Relaxed structures from a DFT study of a free-standing (001) film of 6 cation layers cut from polar orthorhombic (Pca21) Hf0.5Zr0.5O2; polar axis c, Hf and Zr in alternate planes, 1×2 cell, with 2 × (OH⁻ added on the positive face and H⁺ added on the negative face), doped with 2 Dy for Hf and 1 O vacancy per 53 Å² cell

They can include metastable forms, forms that only their symmetry keeps from distorting, and reference structures, such as a clean host or a free molecule. Many lattices were held, and may come from another functional. Learned potentials proposed many of the starting structures, and made any amorphous part.

A film (2 Dy, 4 H, 10 Hf, 49 O and 12 Zr atoms), relaxed in r2SCAN+rVV10:
77
Lattice="5.0381 0 0 -0.0032 10.4978 0 0 0 30.5" pbc="T T F"
H 1.461 1.875 6.976
O 2.088 1.235 7.344
H 3.421 4.776 7.349
O 2.653 4.166 7.395
O 4.654 5.976 8.025
O 0.584 8.594 8.114
O 0.259 3.189 8.251
O 4.355 0.566 8.617
Zr 3.513 2.423 8.634
Hf 1.158 4.893 8.711
Hf 1.145 10.417 8.747
Zr 4.027 7.695 8.818
O 2.328 6.473 9.687
O 2.733 9.169 9.713
O 2.654 3.849 9.94
O 2.149 1.286 9.956
O 0.355 4.615 10.624
O 4.651 7.192 10.633
O 0.409 9.799 10.675
O 4.479 2.066 10.764
Hf 3.67 0.212 11.078
Zr 1.46 8.04 11.097
Zr 1.271 2.758 11.243
Hf 3.591 5.347 11.164
O 2.303 6.579 12.346
O 2.778 9.212 12.323
O 2.281 1.3 12.436
O 2.697 3.983 12.442
O 4.643 0.6 13.044
O 4.623 5.851 13.05
O 0.463 8.454 13.071
O 0.409 3.247 13.155
Zr 3.722 7.671 13.648
Hf 1.347 10.268 13.647
Zr 3.685 2.381 13.672
Hf 1.328 5.048 13.711
O 2.3 1.176 14.945
O 2.735 3.837 14.939
O 2.31 6.452 14.911
O 2.733 9.092 14.9
O 0.357 9.777 15.516
O 4.641 1.905 15.574
O 0.391 4.561 15.583
O 4.618 7.161 15.581
Zr 1.322 8.018 16.148
Hf 3.684 0.143 16.197
Zr 1.372 2.733 16.204
Hf 3.677 5.358 16.195
O 2.753 3.971 17.435
O 2.278 6.574 17.432
O 2.689 9.218 17.425
O 2.353 1.323 17.488
O 4.714 0.594 18.064
O 0.411 3.268 18.053
O 4.649 5.904 18.149
O 0.373 8.481 18.105
Zr 3.604 7.717 18.61
Zr 3.768 2.36 18.744
Hf 1.373 5.024 18.69
Hf 1.357 10.247 18.828
O 2.745 3.8 19.874
O 2.823 9.045 19.95
O 2.299 1.227 20.019
O 2.401 6.413 20.02
O 0.414 4.535 20.527
O 0.451 9.699 20.641
O 4.723 1.982 20.69
Zr 1.502 2.81 21.2
Zr 3.699 5.239 21.216
Dy 3.632 0.084 21.388
Dy 1.407 7.945 21.397
O 4.512 6.966 21.797
O 2.545 4.22 22.412
O 2.157 1.438 22.669
H 3.502 8.249 22.833
O 2.815 8.945 22.796
H 2.371 1.821 23.524

A film (2 Dy, 4 H, 10 Hf, 49 O and 12 Zr atoms), relaxed in r2SCAN+rVV10:
77
Lattice="5.0381 0 0 -0.0032 10.4978 0 0 0 30.6" pbc="T T F"
H 1.434 1.897 7.024
O 2.061 1.258 7.395
O 2.625 4.189 7.449
H 3.392 4.8 7.403
O 4.627 5.997 8.075
O 0.551 8.621 8.161
O 0.229 3.211 8.306
O 4.326 0.593 8.68
Zr 3.481 2.449 8.687
Hf 1.129 4.915 8.765
Hf 1.116 10.441 8.799
Zr 3.999 7.715 8.869
O 2.302 6.496 9.737
O 2.706 9.192 9.761
O 2.12 1.313 10.006
O 2.627 3.872 9.995
O 0.331 4.638 10.678
O 4.626 7.214 10.683
O 0.385 9.825 10.725
O 4.452 2.094 10.827
Hf 3.644 0.236 11.126
Zr 1.436 8.064 11.148
Hf 3.567 5.37 11.214
Zr 1.245 2.781 11.301
O 2.282 6.601 12.397
O 2.757 9.237 12.373
O 2.254 1.32 12.481
O 2.673 4.008 12.498
O 4.617 0.626 13.1
O 4.605 5.867 13.096
O 0.441 8.48 13.103
O 0.391 3.27 13.227
Zr 3.654 2.404 13.722
Zr 3.711 7.693 13.693
Hf 1.317 10.289 13.696
Hf 1.314 5.078 13.768
O 2.267 1.205 14.978
O 2.719 3.861 15.002
O 2.303 6.481 14.961
O 2.709 9.109 14.955
O 4.598 1.937 15.637
O 4.644 7.169 15.58
O 0.334 9.804 15.571
O 0.395 4.587 15.66
Zr 1.316 2.749 16.239
Hf 3.684 5.415 16.227
Zr 1.33 8.05 16.226
Hf 3.632 0.139 16.25
O 2.261 1.352 17.479
O 2.745 3.995 17.499
O 2.33 6.601 17.479
O 2.658 9.25 17.517
O 4.622 0.665 18.076
O 4.66 5.878 18.147
O 0.313 8.506 18.117
O 0.38 3.316 18.241
Zr 3.645 2.425 18.739
Hf 1.425 5.117 18.657
Hf 1.248 10.256 18.792
Zr 3.666 7.653 18.885
O 2.235 1.2 19.924
O 2.149 6.441 20.009
O 2.567 3.836 20.084
O 2.673 9.139 20.059
O 4.57 1.935 20.6
O 4.523 7.101 20.723
O 0.253 9.875 20.694
Zr 3.487 0.216 21.247
Zr 1.286 2.649 21.277
Dy 1.356 7.986 21.434
Dy 3.569 5.345 21.474
O 0.452 4.35 21.902
O 2.442 1.621 22.462
O 2.837 9.332 22.71
H 1.462 5.654 22.89
O 2.149 6.351 22.853
H 2.638 9.698 23.576

A film (2 Dy, 4 H, 10 Hf, 49 O and 12 Zr atoms), relaxed in r2SCAN+rVV10:
77
Lattice="5.0381 0 0 -0.0032 10.4978 0 0 0 30.7" pbc="T T F"
H 1.538 1.85 7.02
O 2.167 1.207 7.382
O 2.739 4.131 7.432
H 3.506 4.741 7.385
O 4.74 5.947 8.061
O 0.671 8.565 8.136
O 0.339 3.159 8.274
O 4.437 0.531 8.644
Zr 3.597 2.388 8.669
Hf 1.242 4.86 8.743
Hf 1.227 10.385 8.78
Zr 4.118 7.667 8.853
O 2.416 6.443 9.718
O 2.817 9.135 9.751
O 2.233 1.249 9.995
O 2.735 3.813 9.978
O 0.437 4.578 10.648
O 4.742 7.167 10.67
O 0.488 9.759 10.704
O 4.566 2.032 10.79
Hf 3.757 0.18 11.115
Zr 1.556 8.013 11.133
Hf 3.674 5.317 11.193
Zr 1.354 2.726 11.277
O 2.391 6.552 12.374
O 2.863 9.193 12.366
O 2.366 1.268 12.479
O 2.784 3.957 12.491
O 4.725 5.833 13.037
O 4.736 0.565 13.07
O 0.577 8.439 13.148
O 0.488 3.217 13.176
Zr 3.761 2.351 13.718
Hf 1.396 5.011 13.742
Zr 3.839 7.637 13.662
Hf 1.438 10.264 13.708
O 2.43 6.416 14.922
O 2.844 9.063 14.942
O 2.379 1.144 14.993
O 2.806 3.805 15.031
O 4.743 1.83 15.523
O 0.425 4.56 15.564
O 4.741 7.132 15.56
O 0.461 9.732 15.701
Zr 1.488 7.931 16.096
Zr 1.398 2.735 16.226
Hf 3.765 0.149 16.283
Hf 3.729 5.363 16.289
O 2.413 1.383 17.517
O 2.273 6.606 17.462
O 2.686 9.187 17.541
O 2.705 4.029 17.627
O 0.269 3.245 17.886
O 4.679 6.04 18.045
O 4.723 0.659 18.083
Hf 1.417 10.365 18.715
Hf 1.206 4.954 18.782
Zr 3.723 2.503 18.95
Zr 3.525 7.583 18.934
O 0.275 8.663 19.043
O 2.1 6.366 20.003
O 2.085 1.178 20.054
O 2.39 3.728 20.244
O 4.909 4.167 20.155
O 2.576 9.098 20.229
O 4.545 1.587 20.659
O 4.435 6.93 20.753
Zr 0.999 8.023 21.111
Zr 1.068 2.616 21.361
Dy 3.499 5.202 21.486
Dy 3.322 0.175 21.681
O 0.218 9.526 22.048
O 2.042 6.848 22.607
O 2.186 1.754 22.688
O 0.012 3.964 22.749
H 1.901 7.02 23.541
H 0.061 3.734 23.68

A film (2 Dy, 4 H, 10 Hf, 49 O and 12 Zr atoms), relaxed in r2SCAN+rVV10:
77
Lattice="5.0381 0 0 -0.0032 10.4978 0 0 0 30.5" pbc="T T F"
H 1.462 1.881 7.014
O 2.082 1.247 7.404
H 3.406 4.795 7.411
O 2.639 4.184 7.458
O 4.641 5.993 8.081
O 0.562 8.62 8.172
O 0.246 3.206 8.32
O 4.34 0.589 8.704
Zr 3.497 2.447 8.7
Hf 1.144 4.914 8.773
Hf 1.131 10.438 8.811
Zr 4.009 7.711 8.875
O 2.314 6.494 9.739
O 2.718 9.19 9.766
O 2.132 1.312 10.015
O 2.641 3.871 10.004
O 0.345 4.64 10.686
O 4.636 7.216 10.69
O 0.403 9.827 10.743
O 4.462 2.096 10.839
Hf 3.659 0.236 11.133
Hf 3.578 5.369 11.223
Zr 1.449 8.062 11.155
Zr 1.257 2.781 11.307
O 2.293 6.601 12.396
O 2.773 9.235 12.374
O 2.269 1.323 12.491
O 2.685 4.007 12.51
O 4.627 0.627 13.115
O 4.615 5.871 13.098
O 0.461 8.478 13.123
O 0.4 3.266 13.225
Zr 3.667 2.407 13.732
Zr 3.722 7.694 13.696
Hf 1.338 10.294 13.702
Hf 1.312 5.072 13.773
O 2.31 6.478 14.945
O 2.733 9.119 14.946
O 2.286 1.211 14.997
O 2.72 3.86 15.019
O 0.378 4.582 15.647
O 4.63 7.178 15.614
O 0.36 9.817 15.57
O 4.618 1.946 15.655
Hf 3.676 0.159 16.241
Hf 3.653 5.399 16.249
Zr 1.344 8.035 16.202
Zr 1.338 2.771 16.262
O 2.297 1.344 17.52
O 2.721 4 17.545
O 2.298 6.598 17.459
O 2.715 9.255 17.48
O 4.654 0.64 18.134
O 4.652 5.885 18.133
O 0.397 8.553 18.088
O 0.405 3.27 18.204
Zr 3.702 7.714 18.699
Zr 3.687 2.433 18.787
Hf 1.34 5.056 18.796
Hf 1.34 10.295 18.778
O 2.309 6.518 19.916
O 2.296 1.198 20.009
O 2.771 9.144 20.002
O 2.801 3.896 20.096
O 4.664 7.249 20.564
O 4.58 1.904 20.679
O 0.469 4.641 20.783
O 0.419 9.87 20.767
Zr 3.708 5.559 21.097
Zr 3.67 0.106 21.201
Dy 1.383 2.701 21.31
Dy 1.531 7.918 21.419
O 2.753 6.337 22.579
O 2.676 1.466 22.71
O 3.002 9.279 22.748
H 3.424 8.496 23.127
H 2.488 0.93 23.486

A film (2 Dy, 4 H, 10 Hf, 49 O and 12 Zr atoms), relaxed in r2SCAN+rVV10:
77
Lattice="5.0381 0 0 -0.0032 10.4978 0 0 0 30.6" pbc="T T F"
H 1.484 1.972 6.992
O 2.105 1.337 7.379
O 2.664 4.273 7.433
H 3.431 4.883 7.387
O 4.665 6.082 8.059
O 0.587 8.707 8.144
O 0.27 3.297 8.294
O 4.366 0.678 8.674
Zr 3.521 2.535 8.674
Hf 1.168 5.002 8.749
Hf 1.16 0.027 8.785
Zr 4.038 7.801 8.855
O 2.34 6.582 9.726
O 2.743 9.277 9.742
O 2.158 1.399 9.99
O 2.666 3.961 9.979
O 0.368 4.728 10.661
O 4.664 7.303 10.67
O 0.426 9.908 10.715
O 4.487 2.183 10.812
Hf 3.685 0.323 11.108
Zr 1.478 8.148 11.135
Hf 3.604 5.459 11.203
Zr 1.281 2.871 11.282
O 2.319 6.689 12.389
O 2.796 9.322 12.35
O 2.291 1.409 12.463
O 2.709 4.097 12.484
O 4.652 0.712 13.082
O 4.641 5.961 13.085
O 0.482 8.564 13.106
O 0.423 3.364 13.196
Zr 3.693 2.496 13.702
Zr 3.749 7.78 13.687
Hf 1.363 10.382 13.676
Hf 1.341 5.161 13.755
O 2.753 9.205 14.915
O 2.306 1.299 14.968
O 2.742 3.952 14.989
O 2.33 6.561 14.955
O 4.653 2.029 15.586
O 0.399 4.682 15.642
O 4.644 7.264 15.625
O 0.386 9.893 15.553
Hf 3.7 0.259 16.202
Zr 1.363 2.857 16.244
Hf 3.673 5.47 16.248
Zr 1.364 8.124 16.183
O 2.741 9.33 17.433
O 2.341 1.44 17.493
O 2.741 4.079 17.498
O 2.305 6.689 17.493
O 4.692 0.746 18.045
O 0.405 3.373 18.146
O 0.407 8.602 18.104
O 4.624 5.98 18.222
Hf 1.371 5.13 18.737
Zr 3.694 7.818 18.701
Hf 1.366 10.429 18.719
Zr 3.739 2.463 18.842
O 2.727 9.201 19.908
O 2.252 1.299 20.01
O 2.769 4.01 19.982
O 2.251 6.591 20.055
O 0.367 9.903 20.541
O 0.423 4.707 20.646
O 4.554 2.064 20.745
O 4.55 7.306 20.859
Zr 3.735 5.466 21.058
Zr 1.349 8.254 21.118
Dy 3.526 0.136 21.431
Dy 1.428 2.82 21.361
O 2.294 9.006 22.583
O 2.804 4.633 22.685
O 2.303 1.478 22.908
H 1.934 0.814 23.498
H 2.994 4.458 23.608

A film (2 Dy, 4 H, 10 Hf, 49 O and 12 Zr atoms), relaxed in r2SCAN+rVV10:
77
Lattice="5.0381 0 0 -0.0032 10.4978 0 0 0 30.6" pbc="T T F"
H 1.595 1.991 7.02
O 2.234 1.348 7.364
O 2.83 4.261 7.422
H 3.601 4.869 7.386
O 4.827 6.066 8.062
O 0.784 8.669 8.171
O 0.426 3.291 8.289
O 4.527 0.655 8.519
Zr 3.684 2.496 8.645
Hf 1.342 4.986 8.736
Hf 1.305 0.023 8.759
Zr 4.193 7.792 8.84
O 2.507 6.565 9.693
O 2.91 9.273 9.763
O 2.328 1.364 9.984
O 2.824 3.925 9.968
O 4.824 7.269 10.644
O 0.553 4.709 10.675
O 0.547 9.915 10.68
O 4.659 2.121 10.751
Hf 3.776 5.432 11.148
Zr 1.608 8.17 11.112
Hf 3.804 0.296 11.155
Zr 1.418 2.824 11.279
O 2.468 6.658 12.326
O 2.909 9.307 12.374
O 2.418 1.399 12.477
O 2.879 4.06 12.455
O 0.568 8.553 13.036
O 4.776 0.73 13.128
O 4.758 5.908 13.076
O 0.505 3.401 13.205
Hf 1.544 5.203 13.568
Zr 3.879 7.737 13.721
Hf 1.481 10.333 13.729
Zr 3.786 2.477 13.754
O 2.307 6.53 14.91
O 2.838 9.078 14.933
O 2.362 1.317 14.982
O 2.583 3.926 14.995
O 4.781 7.133 15.536
O 0.557 9.825 15.533
O 4.704 2.264 15.687
Zr 1.432 8.043 16.188
Dy 3.745 0.167 16.321
Dy 3.695 5.335 16.336
Zr 1.474 2.768 16.353
O 0.64 4.646 16.983
O 2.605 9.236 17.628
O 2.12 1.354 17.669
O 2.484 6.63 17.671
O 2.87 3.83 17.855
O 0.201 8.532 17.952
O 4.595 0.815 18.332
Hf 1.173 10.224 18.804
Hf 1.422 5.061 18.892
Zr 3.62 7.874 18.962
Zr 3.54 2.343 19.141
O 0.303 3.375 19.42
O 4.745 6.103 19.532
O 2.382 9.074 20.116
O 2.099 1.085 20.169
O 2.286 6.554 20.232
O 2.57 3.928 20.476
O 4.906 9.337 20.521
O 4.454 1.562 21.079
Zr 0.999 2.738 21.369
Hf 3.796 5.524 21.397
Hf 3.274 10.417 21.414
Zr 1.326 7.87 21.595
O 4.655 7.132 22.149
O 5.018 4.175 22.19
O 2.177 1.493 22.68
O 2.28 6.151 22.725
O 2.305 9.209 22.684
H 1.911 1.171 23.545
H 2.622 6.432 23.58

A film (2 Dy, 4 H, 10 Hf, 49 O and 12 Zr atoms), relaxed in r2SCAN+rVV10:
77
Lattice="5.0381 0 0 -0.0032 10.4978 0 0 0 31.3" pbc="T T F"
H 1.017 1.636 7.019
O 1.522 1.203 7.717
H 2.725 4.91 7.739
O 1.965 4.3 7.804
O 4.643 8.912 8.171
O 4.543 3.33 8.542
O 4.154 6.146 8.657
Zr 2.787 2.534 8.913
Hf 0.511 10.375 9.112
Hf 0.511 4.91 9.237
O 3.856 0.892 9.408
Zr 3.612 7.867 9.525
O 2.035 9.172 10.011
O 1.813 6.473 10.194
O 1.547 1.31 10.415
O 2.104 3.807 10.375
O 4.645 9.404 10.736
O 4.772 4.407 11.095
Hf 3.054 0.222 11.38
O 4.214 7.001 11.354
Hf 2.986 5.33 11.545
Zr 1.034 8.038 11.74
Zr 0.845 2.778 11.951
O 4.211 1.66 12.08
O 2.483 9.243 12.667
O 2.389 3.953 12.936
O 1.912 6.494 12.936
O 1.906 1.233 13.012
O 0.104 8.854 13.264
O 0.078 3.402 13.757
Zr 3.371 2.316 14.181
Dy 3.539 7.786 14.246
Zr 1.139 10.217 14.439
Hf 1.21 4.975 14.57
O 4.533 5.95 14.69
O 4.534 0.827 14.767
O 2.741 3.786 15.521
O 2.454 9.122 15.522
O 2.131 1.283 15.7
O 2.201 6.45 15.738
O 0.038 8.991 15.86
O 0.405 4.255 16.376
Hf 3.703 5.311 16.733
Dy 3.759 0.017 16.826
Zr 1.395 7.973 17.054
Zr 1.525 2.722 17.204
O 4.837 6.787 17.48
O 4.921 1.668 17.578
O 3.062 3.915 18.15
O 2.794 9.022 18.164
O 2.505 6.395 18.347
O 2.547 1.215 18.515
O 0.388 9.05 18.697
O 0.707 3.544 19.06
Zr 4.008 7.603 19.3
Zr 4.096 2.358 19.467
Hf 1.909 4.966 19.788
Hf 1.788 10.18 19.76
O 0.275 6.216 20.136
O 0.328 1.043 20.328
O 3.333 9.071 20.662
O 3.331 3.828 20.792
O 2.941 6.538 20.934
O 2.918 1.134 21.148
O 0.936 9.315 21.491
O 0.947 4.203 21.737
Hf 4.528 5.569 21.963
Hf 4.416 10.455 22.064
Zr 1.834 2.482 22.262
Zr 2.252 7.947 22.356
O 0.585 6.938 22.795
O 0.395 1.378 23.061
O 3.328 9.344 23.293
O 3.178 6.23 23.453
O 3.147 2.92 23.636
H 3.968 2.431 23.818
H 3.615 6.454 24.281

A film (2 Dy, 4 H, 10 Hf, 49 O and 12 Zr atoms), relaxed in r2SCAN+rVV10:
77
Lattice="5.0381 0 0 -0.0032 10.4978 0 0 0 30.5" pbc="T T F"
H 1.599 1.987 6.987
O 2.238 1.344 7.332
O 2.834 4.258 7.389
H 3.605 4.866 7.353
O 4.831 6.064 8.03
O 0.788 8.666 8.14
O 0.43 3.289 8.257
O 4.53 0.652 8.487
Zr 3.688 2.493 8.613
Hf 1.308 0.021 8.727
Hf 1.346 4.983 8.704
Zr 4.197 7.789 8.808
O 2.511 6.562 9.66
O 2.914 9.271 9.731
O 2.828 3.922 9.935
O 2.332 1.361 9.952
O 0.558 4.706 10.643
O 4.828 7.267 10.612
O 0.55 9.913 10.649
O 4.663 2.119 10.719
Hf 3.808 0.294 11.123
Hf 3.78 5.429 11.115
Zr 1.612 8.168 11.079
Zr 1.422 2.821 11.246
O 2.471 6.656 12.292
O 2.912 9.305 12.343
O 2.422 1.397 12.445
O 2.883 4.057 12.421
O 4.761 5.906 13.044
O 0.572 8.552 13.005
O 4.779 0.728 13.096
O 0.508 3.398 13.173
Hf 1.547 5.201 13.534
Zr 3.79 2.475 13.722
Zr 3.881 7.736 13.688
Hf 1.484 10.332 13.698
O 2.31 6.529 14.873
O 2.842 9.078 14.903
O 2.367 1.315 14.951
O 2.588 3.924 14.96
O 4.783 7.135 15.503
O 0.561 9.827 15.504
O 4.708 2.262 15.658
Zr 1.435 8.043 16.155
Dy 3.748 0.165 16.293
Zr 1.479 2.765 16.319
Dy 3.698 5.335 16.298
O 0.646 4.649 16.939
O 2.125 1.354 17.638
O 2.482 6.633 17.621
O 2.609 9.235 17.601
O 2.873 3.833 17.818
O 0.21 8.527 17.928
O 4.598 0.812 18.309
Hf 1.415 5.072 18.847
Hf 1.173 10.217 18.782
Zr 3.614 7.866 18.925
Zr 3.543 2.35 19.098
O 0.325 3.359 19.37
O 4.724 6.075 19.47
O 2.104 1.092 20.139
O 2.397 9.075 20.097
O 2.282 6.579 20.163
O 2.589 3.932 20.444
O 4.93 9.38 20.498
O 4.438 1.604 21.067
Zr 1.009 2.727 21.314
Hf 3.763 5.532 21.366
Hf 3.284 10.425 21.385
Zr 1.334 7.879 21.586
O 0.097 4.275 22.131
O 4.599 7.171 22.05
O 2.18 1.52 22.649
O 2.289 9.244 22.65
O 2.197 6.083 22.663
H 1.451 5.456 22.751
H 1.911 1.196 23.513

A film (2 Dy, 4 H, 10 Hf, 49 O and 12 Zr atoms), relaxed in r2SCAN+rVV10:
77
Lattice="5.0381 0 0 -0.0032 10.4978 0 0 0 30.9" pbc="T T F"
H 0.601 8.844 6.987
O 2.935 4.404 7.888
H 3.659 5.084 7.855
O 0.466 9.123 7.894
O 3.215 1.07 8.108
O 4.897 6.142 8.368
O 0.613 3.039 8.585
Dy 1.22 0.436 9.009
Zr 3.694 2.673 9.048
Zr 1.244 4.979 9.076
Dy 4.041 8.008 9.234
O 2.321 6.598 10.141
O 2.558 9.376 10.198
O 2.685 3.974 10.436
O 2.414 1.501 10.476
O 0.096 9.617 10.609
O 4.857 1.744 10.698
O 0.249 4.526 10.928
O 4.697 7.164 11.126
Hf 3.654 0.227 11.514
Zr 1.405 8.14 11.498
Zr 1.328 2.845 11.63
Hf 3.602 5.486 11.582
O 2.266 6.66 12.8
O 2.715 9.303 12.796
O 2.312 1.393 12.912
O 2.713 4.058 12.915
O 4.714 0.735 13.331
O 0.382 8.629 13.433
O 0.368 3.335 13.498
O 4.625 5.93 13.5
Zr 3.682 2.473 14.131
Hf 1.321 5.118 14.134
Zr 3.702 7.736 14.057
Hf 1.344 10.366 14.111
O 2.324 1.236 15.41
O 2.732 3.9 15.45
O 2.301 6.516 15.361
O 2.719 9.15 15.36
O 4.68 1.927 15.941
O 0.366 4.612 15.979
O 4.643 7.226 15.951
O 0.349 9.86 15.985
Zr 1.333 2.801 16.633
Hf 3.679 5.46 16.623
Zr 1.333 8.074 16.604
Hf 3.666 0.212 16.669
O 2.315 1.435 17.939
O 2.323 6.673 17.89
O 2.697 9.308 17.905
O 2.756 4.083 18.059
O 0.347 3.297 18.373
O 4.716 6.034 18.404
O 0.339 8.613 18.514
O 4.628 0.772 18.553
Hf 1.296 5.086 19.139
Zr 3.682 7.711 19.134
Hf 1.297 10.395 19.134
Zr 3.703 2.554 19.315
O 2.228 1.192 20.431
O 2.271 6.503 20.421
O 2.629 9.123 20.374
O 4.921 4.33 20.477
O 2.408 3.923 20.798
O 0.165 9.715 21.123
O 4.553 1.837 21.197
O 4.681 7.045 21.174
Hf 3.397 0.095 21.67
Hf 3.697 5.377 21.71
Zr 1.421 8.088 21.676
Zr 0.885 3.036 21.913
O 2.464 9.313 22.9
O 2.228 1.688 22.976
O 4.799 4.255 23.003
O 2.245 6.389 22.961
H 2.1 1.391 23.882
H 2.31 6.493 23.913

A film (2 Dy, 4 H, 10 Hf, 49 O and 12 Zr atoms), relaxed in r2SCAN+rVV10:
77
Lattice="5.0381 0 0 -0.0032 10.4978 0 0 0 30.8" pbc="T T F"
H 0.804 8.495 7
H 3.679 4.989 7.716
O 2.954 4.311 7.755
O 0.683 8.896 7.863
O 3.912 0.844 8.21
O 4.894 6.088 8.272
O 0.676 3.041 8.58
Dy 1.001 0.335 8.932
Zr 3.777 2.63 8.964
Zr 1.297 4.994 8.99
Dy 4.015 7.979 9.127
O 2.347 6.568 10.033
O 2.53 9.322 10.132
O 2.351 1.458 10.243
O 2.759 3.954 10.331
O 0.061 9.622 10.519
O 4.784 1.805 10.74
O 0.325 4.57 10.855
O 4.696 7.166 11.004
Hf 3.581 0.219 11.387
Zr 1.403 8.112 11.415
Zr 1.36 2.846 11.491
Hf 3.638 5.464 11.489
O 2.285 6.644 12.687
O 2.706 9.296 12.702
O 2.295 1.38 12.752
O 2.73 4.041 12.806
O 4.678 0.689 13.258
O 0.387 8.601 13.33
O 0.385 3.313 13.386
O 4.639 5.92 13.393
Zr 3.697 2.448 14.001
Hf 1.332 5.093 14.022
Zr 3.701 7.726 13.959
Hf 1.325 10.353 14.004
O 2.306 6.497 15.248
O 2.326 1.223 15.276
O 2.744 3.881 15.335
O 2.717 9.133 15.255
O 4.684 1.912 15.825
O 4.644 7.212 15.845
O 0.377 4.598 15.866
O 0.353 9.842 15.881
Hf 3.666 0.199 16.547
Zr 1.34 2.785 16.513
Hf 3.686 5.439 16.511
Zr 1.337 8.054 16.498
O 2.32 1.415 17.815
O 2.331 6.653 17.777
O 2.707 9.291 17.792
O 2.765 4.064 17.945
O 0.356 3.28 18.256
O 4.725 6.016 18.29
O 4.634 0.754 18.437
O 0.351 8.592 18.406
Hf 1.304 5.067 19.026
Zr 3.69 7.693 19.021
Hf 1.304 10.378 19.017
Zr 3.712 2.536 19.198
O 2.238 1.174 20.311
O 2.28 6.485 20.307
O 2.636 9.105 20.259
O 4.928 4.31 20.362
O 2.417 3.905 20.684
O 0.173 9.698 21.011
O 4.562 1.819 21.082
O 4.69 7.026 21.06
Hf 3.405 0.077 21.554
Hf 3.706 5.359 21.596
Zr 1.429 8.07 21.562
Zr 0.894 3.017 21.799
O 2.255 6.37 22.846
O 2.473 9.295 22.785
O 2.237 1.667 22.86
O 4.809 4.237 22.888
H 2.102 1.361 23.762
H 2.317 6.471 23.8
